Computed values

Task: estimate the RPBE at r²SCAN's lattice result for the N-O pair (N_Si–O_i) in c-Si (charge 0, C1 symmetry, local vibrational mode: the 3rd highest of 4).
Answer: harmonic wavenumber (64-site cell, one k-point) 646 cm-1

Task: estimate the r²SCAN on r²SCAN+rVV10 geometries result for a free-standing (101) film of 5 cation layers cut from tetragonal (P42/nmc) HfO2 (indexed on a 3.6 × 3.6 × 5.2 Å cell, at -1.5% biaxial strain, bare) (remark: not checked against measurements).
Answer: surface energy (mean of both faces, relative to the equally strained crystal) 1.2 J/m2, energy relative to the bulk monoclinic (P21/c) phase without strain 484.7 meV per cation, energy of the equally strained crystal that it was cut from relative to the bulk monoclinic (P21/c) phase without strain 157.6 meV per cation and magnitude of the difference between its faces' vacuum levels 0.00 eV

Task: estimate the PBE0-D3(BJ)//ωB97X-D3(BJ) result for the gas-phase ion-pair formation e⁻ + ZrMe(OMe) → ZrMe⁺ + OCH3⁻ + e⁻ (remark: not checked against measurements; a ground state's spin is unsure).
Answer: thermochemical threshold energy at 0 K 9.65 eV

Q: What does r²SCAN give for an O atom (bonded to 2 In and 1 Ga at 1.81 to 2.18 Å) in low-density a-InGaZnO4 (ρ = 5.53 g/cm³) (defect-free, quenched sample 8) (remark: such values missed their lab check; a learned potential made the glass; the sign means little, as η is near 1)?
A: The quadrupole coupling C_Q of ¹⁷O is 5.06 MHz and the field-gradient asymmetry η is 0.90.

Q: What does r²SCAN + spin-orbit coupling + Boltzmann transport with a constant relaxation time give for CuAu I (r2SCAN structure) (remark: the same calculation in r2SCAN missed its lab check on Hall coefficients for a constant mean free path; the lattice has imaginary phonons at 295 K in one or more functionals)?
A: The ordinary weak-field Hall coefficient at 295 K (negative if electron-like) (field along a) is -0.527 ×10⁻¹⁰ m³/C, the ordinary weak-field Hall coefficient at 295 K (negative if electron-like) (field along c) is -0.295 ×10⁻¹⁰ m³/C and the ordinary weak-field Hall coefficient at 295 K (negative if electron-like) (averaged over directions) is -0.450 ×10⁻¹⁰ m³/C.

Q: What does transition-state theory on optB88-vdW//r²SCAN+rVV10 give for Mo(C6H6)2 adsorbed on a full inhibitor layer of acetic acid (bound by AcOH → C2H3O* + O* + ½ H2; 3.9 per nm²) on clean Mo(110) (1.54 nm² cell, gas at 10 Pa) (remark: not checked against measurements; a structure isn't fully relaxed; with estimated vibrations)?
A: The log10 of the equilibrium fractional coverage by the intact molecule, ignoring reactions (250 °C) is -0.7.

Q: What does dielectric-dependent range-separated hybrid r²SCAN give for As_S point defect in suspended monolayer 1T-ZrS2 (remark: one charge is never the lowest in HSE06 (negative U); such values missed their lab check)?
A: The transition level above valence band (+1/0) is 1.32 eV, the transition level below conduction band (+1/0) is 1.54 eV, the transition level relative to the vacuum level (+1/0) is -6.19 eV, the transition level above valence band (0/-1) is 1.25 eV, the transition level below conduction band (0/-1) is 1.60 eV and the transition level relative to the vacuum level (0/-1) is -6.25 eV.

Task: estimate the harmonic transition-state theory on rev-vdW-DF2 result for the reaction SiHOH* → OH* + SiH* on Mo/Si-terminated tetragonal MoSi2(110) (remark: this method missed its lab check on barriers).
Answer: log10 of the forward rate constant in s⁻¹ (200 °C) 2.2, log10 of the forward rate constant in s⁻¹ (300 °C) 4.0, log10 of the forward rate constant in s⁻¹ (400 °C) 5.3 and log10 of the backward rate constant in s⁻¹ (300 °C, per site at unit coverages) 5.8

Task: estimate the GGA-PBEsol result for the band of the rock of CH3 bonded to N (the lower in wavenumber of 2 such; 3 modes per cell) at the reacting site after the step O-H* + SiMe3(NMe2) → O-SiMe2(NMe2)* + CH4 on a-SiO2 (4.1 OH/nm²) (1.5 nm² cell) (remark: not checked against measurements; one small patch, and a learned potential made the glass; the product may have lower forms; rough, from few k-points).
Answer: infrared intensity (per cell, summed over both in-plane directions) 170 km/mol

Q: What does ωB97M-V without VV10//ωB97X-D3(BJ) give for gaseous SiF3(NCO) (name: trifluoro(isocyanato)silane)?
A: The dipole moment is 0.24 D.

Q: What does HSE06 on r²SCAN+rVV10 geometries give for ZnO (wurtzite), Na content 16.7% and Al content 16.7% of cation sites (stress-free, one quasi-random Zn32Na8Al8O48 cell, lowest unconstrained path found for polarization reversal in 48 formula units)?
A: The calculated band gap (at the transition state) is 2.3 eV.

Task: estimate the harmonic transition-state theory on r²SCAN+rVV10//rev-vdW-DF2 result for Ru–F bond scission in RuF* to give Ru* and F* on Si-modified Ru(0001) (15.7 Si adatoms per nm²) (1.02 nm² cell) (remark: the same calculation in rev-vdW-DF2 missed its lab check on clean surfaces' barriers; the barrier may be too high, as the path starts above the reactants' lowest state; the saddle has no imaginary mode on a rigid slab; the layer is metastable; an earlier saddle may be higher).
Answer: log10 of the forward rate constant in s⁻¹ (200 °C) 6.7, log10 of the forward rate constant in s⁻¹ (300 °C) 7.7, log10 of the forward rate constant in s⁻¹ (400 °C) 8.3 and log10 of the backward rate constant in s⁻¹ (300 °C, per site at unit coverages) 6.0

Q: What does detailed balance with unit sticking on rev-vdW-DF2 give for SiH3CH3 adsorbed on the Si-terminated CoSi2(111) surface (remark: this method missed its lab check on binding energies)?
A: The log10 of the desorption rate constant in s⁻¹ (200 °C) is 12.2, the log10 of the desorption rate constant in s⁻¹ (300 °C) is 12.5 and the log10 of the desorption rate constant in s⁻¹ (400 °C) is 12.7.

Task: estimate the PBE0-D3(BJ)//ωB97X-D3(BJ) result for TiOCl2 → TiOCl + Cl (gas phase) (remark: not checked against measurements).
Answer: bond dissociation energy at 0 K 4.51 eV

Task: estimate the transition-state theory on r²SCAN+rVV10 (no better than guessing on published processes) result for the initial uptake of HfCl4 after the inhibitor (dimethylamino)trimethylsilane (100 Pa; a layer with a one-molecule gap in each cell wherever it stays) on bare Cu(111) versus amorphous InGaZnO4 with 6.9 OH per nm² (precursor at 10 Pa) (remark: this method missed its lab check on sticking probabilities; first steps on ideal surfaces, not a film's selectivity; one patch of a glass that a learned potential made; the limits are for a further step that takes 1 s or no time; the slab has a lower form; this approach missed its lab check on selectivity; uptake on InGaZnO4 is rough).
Answer: lower limit of log10 of the uptake rate on Cu(111) over that on InGaZnO4 (150 °C) -2.3, lower limit of log10 of the uptake rate on Cu(111) over that on InGaZnO4 (250 °C) -4.1, lower limit of log10 of the uptake rate on Cu(111) over that on InGaZnO4 (350 °C) -4.4, upper limit of log10 of the uptake rate on Cu(111) over that on InGaZnO4 (150 °C) 0.8, upper limit of log10 of the uptake rate on Cu(111) over that on InGaZnO4 (250 °C) 1.4 and upper limit of log10 of the uptake rate on Cu(111) over that on InGaZnO4 (350 °C) 2.7

Task: estimate the PBE0-D3(BJ)/SMD//B3LYP-D4 result for the transformation of H2O2 plus GeHF2(SiH3) into H2O plus GeF2(OH)(SiH3) under aqueous conditions (undissociated molecules at 1 mol/L in pure water, no explicit solvent) (remark: checked against only a few measurements).
Answer: Gibbs energy of reaction at 25 °C -377.0 kJ/mol

Q: What does transition-state theory on optB88-vdW//r²SCAN+rVV10 give for tetrakis(ethylmethylamido)hafnium adsorbed on amorphous Ta2O5 surface with an OH density of 4.7 nm⁻² (1.27 nm² cell, gas at 10 Pa) (remark: not checked against measurements; crowded by its periodic images; one patch of a glass that a learned potential made; the slab has a lower form)?
A: The log10 of the equilibrium fractional coverage by the intact molecule, ignoring reactions (250 °C) is 0.0.

Q: What does LAK on r²SCAN geometries give for antimony-doped 3C-SiC (F-43m) with [Sb_C] = 4.5×10²⁰ cm⁻³ (0.926% of that sublattice) (periodic array of neutral dopants, at the undoped r2SCAN lattice, no spin-orbit coupling) (remark: the same calculation in HSE06 missed its lab check)?
A: The Fermi level above the valence band edge is 2.118 eV, the optical effective mass of the electrons is 0.335 m_e and the unscreened plasma energy is 1.36 eV.

Q: What does CCSD(T)//ωB97X-D3(BJ) give for the gas-phase ion-pair formation e⁻ + GaCl2(OSiH3) → GaCl2⁻ + SiH3O⁺ (rearranged) + e⁻ (remark: not checked against measurements)?
A: The thermochemical threshold energy at 0 K is 7.63 eV.

Q: What does HISS give for oxygen vacancy with incorporated fluorine near the interface of amorphous SiO2 on amorphous InGaZnO4, model 2 (1.2 Å into the amorphous InGaZnO4 from interface 1) (remark: one site in one model; not checked against measurements)?
A: The binding energy (positive if bound) relative to a free F atom (charge +1 before and after) is 6.22 eV and the binding energy (positive if bound) relative to a free F atom (Fermi level at the CBM of amorphous InGaZnO4) is 5.34 eV.

Task: estimate the PBE0-D3(BJ)/SMD//B3LYP-D4 with 12 explicit outer waters result for the aqueous equilibrium [TiO(H3PO4)(H2O)4]²⁺ ⇌ [TiO(H2PO4)(H2O)4]⁺ + H⁺ (ligand, in any protonation state: phosphate) (remark: the same calculation in ωB97M-V/SMD missed its lab check; the method's mean absolute error on like measurements is 2.2 log units).
Answer: pKa at 25 °C -1.6

Q: What does RPBE give for an individual Cu adatom on Cu(100) with a 25% monolayer coverage of O (remark: not checked against measurements; the added element's arrangement is assumed)?
A: The hopping diffusion barrier in the easiest direction is 0.669 eV.

Task: estimate the HSE06 on r²SCAN+rVV10 geometries result for antipolar Pbca-HfO2 with 12.5% of the host cations replaced by lanthanum and 3.12% of the oxygen sites left vacant to compensate (stress-free, one quasi-random Hf28La4O62 cell) (remark: not checked against measurements).
Answer: energy relative to the polar Pca21 phase 2.7 meV per formula unit

Q: What does HSE give for a vacancy of N next to interstitial H in beta-Si3N4 in P63/m (charge +1, spin 1/2, on the N site with 3 Si at a mean 1.73 Å, about Cs symmetry, nucleus: N with 3 Si at 1.70 to 1.73 Å, 4.67 Å from the atom with the most spin) (remark: this charge is never the stable one)?
A: The isotropic ¹⁴N hyperfine coupling a is 11.5 MHz, the axial ¹⁴N hyperfine coupling b (A∥ = a + 2b) is 1.83 MHz, the quadrupole coupling eQVzz/h of ¹⁴N is -2.09 MHz, the field-gradient asymmetry η is 0.19, the net spin on the atom (in its Voronoi cell) is 0.034 electrons and the net s spin on the atom (in its PAW sphere) is 0.004 electrons.

Q: What does PBEsol on r²SCAN geometries give for Ru-site Rh in amorphous Ru80P20 (mean over sites) (remark: not checked against measurements; a learned potential made the glass)?
A: The substitution energy (against bulk Rh and bulk Ru) is -0.19 eV.

Q: What does LAK on r²SCAN geometries give for a Ga atom (bonded to 4 O at 1.83 to 1.87 Å) in glassy Ga2O3 (defect-free, quenched sample 3) (remark: such values missed their lab check; a learned potential made the glass; the sign means little, as η is near 1)?
A: The quadrupole coupling C_Q of ⁷¹Ga is -12.4 MHz.

Q: What does LAK on r²SCAN geometries give for an In atom (bonded to 5 O at 1.99 to 2.26 Å) in a-In–Ga–Zn–O with cation ratio In:Ga:Zn = 10:1:1 (defect-free, quenched sample 4) (remark: such values missed their lab check, which had only other elements; a learned potential made the glass)?
A: The quadrupole coupling C_Q of ¹¹⁵In is -258 MHz.

Q: What does r²SCAN molecular dynamics give for one impact of a neutral 5 eV Cl atom on one-layer-thick 2D MoS2 (incident along the normal, aimed at a point 0.1 Å from the highest Mo atom, on a line that passes 1.77 Å from S at the top and 1.80 Å from S at the top, slab at 0 K, depths below the host's highest atom, negative above it) (remark: one trajectory, not a mean)?
A: The gain in potential energy (at 1.3 fs) is -0.29 eV, the gain in potential energy (at 13 fs) is -0.35 eV, the gain in potential energy (at 24.8 fs) is 0.19 eV, the gain in potential energy (at 40.9 fs) is 2.89 eV, the gain in potential energy (at 47.2 fs) is 3.64 eV and the gain in potential energy (at 75.6 fs) is 2.77 eV.

Q: What does HSE06 (partly with r²SCAN force constants) + T-matrix and Boltzmann transport give for Cu on Mg's site in MgO in Fm-3m (charge -1, no free-carrier scattering) (remark: the same calculation in r2SCAN missed its lab check on dopants that give free carriers; the defect's scattering is probably a little low)?
A: The lattice thermal conductivity at 300 K (1e17 defects/cm³) is 54.8 W/(m K), the lattice thermal conductivity at 300 K (1e18 defects/cm³) is 54.7 W/(m K), the lattice thermal conductivity at 300 K (1e19 defects/cm³) is 53.1 W/(m K), the lattice thermal conductivity at 300 K (1e20 defects/cm³) is 44.5 W/(m K) and the lattice thermal conductivity at 300 K (1e21 defects/cm³) is 23.0 W/(m K).

Q: What does rev-vdW-DF2 give for CH2 on N-terminated ε-TaN(10-11) (remark: this method missed its lab check)?
A: The formation energy (against CH4(g) and H2(g)) is 0.02 eV.

Q: What does r²SCAN give for an O vacancy holding two H in amorphous In-Ga-Zn oxide (In:Ga:Zn = 2:3:1) (mean over sites) (remark: a learned potential made the glass; not checked against measurements; in r2SCAN it would probably ionise first at some sites)?
A: The lowest single-hop barrier (charge 0, H moves among the metals) is 0.98 eV.

Task: estimate the GGA-PBEsol result for cubic Pt in Fm-3m, cubic (in shear on (111) along [-1-12], other stresses relaxed) (remark: not checked against measurements; sensitive to the electronic smearing; in r2SCAN an instability sets in before the peak).
Answer: engineering shear strain at the peak stress 17.5 %